When rhombohedral elemental antimony in R-3m (uniaxially strained by -2.4% along [0001]) is calculated with DFT (PBEsol) (remark: doubtful: the k-mesh, or the interpolation on it, may be too coarse), the N(E) within ~0.2 eV of EF is 0.081 states/eV per atom.
We ran DFT (PBE) on C1 Mo2 N3 Ta2 in P4/mmm (at 8 GPa) and found that its N(E) within ~0.2 eV of EF is 0.607 states/eV per atom.
When Rh1 Ru9 in P-6m2 (+1.2% (0001) biaxial strain) is calculated with r2SCAN meta-GGA, the N(E) within ~0.2 eV of EF is 0.853 states/eV per atom, the strain energy per atom is 7.283 meV atom⁻¹ and the mean in-plane stress σ∥ (positive = tensile) is 7.617 GPa.
When C1 Ge3 in Cm is calculated with r2SCAN+rVV10, the N(E) within ~0.2 eV of EF is 0.083 states/eV per atom.